Simulation summary

Calculations on the decomposition of SiI$_2$N(CH$_3$)$_2$* into N(CH$_3$)$_2$* + SiI$_2$* on the Si-terminated (021) facet of TiSi$_2$ in the C49 structure (cell axes a < c < b) with harmonic transition-state theory on optB88-vdW//rev-vdW-DF2 (remark: the same calculation in rev-vdW-DF2 missed its lab check on barriers; an adsorbate has partly split; the saddle has no imaginary mode on a rigid slab; further bonds break past the saddle) yield a log10(k$_{rev}$/s⁻¹) at 300 °C, per site at unit coverages of 7.7.
With r2SCAN+rVV10, we obtain for a free-standing wurtzite (P6_3mc) GaN(0001) slab with 2 cation layers (2×2 cell, with 1 × (N³⁻ added on the positive face and N³⁻ taken off on the negative face) per 35 Å² cell, faces named by its polarization as cut) (remark: not checked against measurements; the film left that phase as it relaxed, and what it became depends on the search; the phase may yet survive in DFT) an eff. coordination no., cation layer 1 from the positive-polarization side of 3.8 and an eff. coordination no., cation layer 2 from the positive-polarization side of 2.8.
With optB88-vdW//rev-vdW-DF2, we obtain for the reaction CH2C(CH)OH* → CH2C(CH)O* + H* on Ni(111) (remark: not checked against measurements) a ΔE$_{rxn}$ (species adsorbed separately) of 0.05 eV.
With DD-PBE0 on HSE06 geometries, we obtain for a W substitutional on Hf in m-HfO$_2$ (charge 0, spin 1, about C1 symmetry, nucleus: W with 7 O at 2.02 to 2.19 Å, part of the defect and with the most spin) a N↑ − N↓ in the atom's Voronoi cell of 1.507 electrons.
With r2SCAN, we obtain for the O site occupied by C in a stack of amorphous Al$_2$O$_3$ between two TiN(001) contacts with an extra 5.2 O per nm² (interface #1, 2.0 Å from the electrode's outermost atomic layer, first shell of 2 Al and 1 Ti, 8.6×10¹³/cm²) (remark: one site in one model) a Bader electron transfer from the defect to the electrode of -0.19, a nearest-neighbor distance of the C atom, to Ti of 1.9 Å and an atoms-in-molecules (AIM) net charge on the carbon atom of -1.69 e.
Calculations on a C atom (in C6H18N3Sn; bonded to 3 H and N; C-N 1.44 Å; one of 5 alike) of reacted Sn(NMe2)4 (split into C6H18N3Sn (on Al and Ru) and C2H6N (on Al and Ru)) on bare RuAl(110) (coverage 1.00 per nm²) with r2SCAN ΔSCF on r2SCAN+rVV10 geometries (remark: its lab check passed, but had no case like this; other products may be lower) yield a C 1s BE (vs. E$_F$, one-point calibration to experiment) of 285.08 eV.
Calculations on As on Si's site next to interstitial Si in diamond cubic Si (Fd-3m) (charge +1, C1 but nearly Cs symmetry, atom: the defect's Si, with 6 Si and 1 As as neighbours) with PBEsol at r2SCAN's lattice (remark: the structure may be metastable in r2SCAN; further local modes may be missing) yield an Einstein wavenumber ν̃_E in the stiffest direction with the remaining atoms held fixed (supercell of 64 sites, one k-point) of 343 cm^-1.
With CCSD(T)//ωB97X-D3(BJ), we obtain for the gas-phase ion-pair formation e⁻ + BuPO3H2 → CH2CH2P(O)(OH)2⁻ (rearranged) + C2H5⁺ + e⁻ (parent molecule: butylphosphonic acid) (remark: not checked against measurements) an E$_{th}$ (thermochemical, 0 K) of 8.36 eV.